| crystal | space group | case | functional | result |
|---|---|---|---|---|
| Mn5CuGe2 | Amm2 | -3% uniaxial strain along [010] | PBEsol+DMFT | maximum long-time d-shell magnetic moment in the paramagnetic phase 3.062 μB; largest unscreened (instantaneous) d-shell local moment 3.339 μB |
| Ni$_4$Cu$_3$ | I4/mmm, #139 | - | PBEsol+DMFT | maximum long-time d-shell magnetic moment in the paramagnetic phase 0.306 μB; largest unscreened (instantaneous) d-shell local moment 1.012 μB; quasiparticle mass enhancement factor m*/m$_b$ 2.149 |
| CoRh$_2$Pd$_2$ | I4/mmm, #139 | cell parameters taken from CoPt$_2$Pd$_2$ | PBEsol+DMFT | maximum long-time d-shell magnetic moment in the paramagnetic phase 1.265 μB; largest unscreened (instantaneous) d-shell local moment 1.856 μB; quasiparticle mass enhancement factor m*/m$_b$ 2.074 |
| MoCr$_4$Al | F-43m, #216 | +0.75% axial strain in the [110] direction | PBEsol+DMFT | maximum long-time d-shell magnetic moment in the paramagnetic phase 0.153 μB; largest unscreened (instantaneous) d-shell local moment 1.943 μB; quasiparticle mass enhancement factor m*/m$_b$ 1.228 |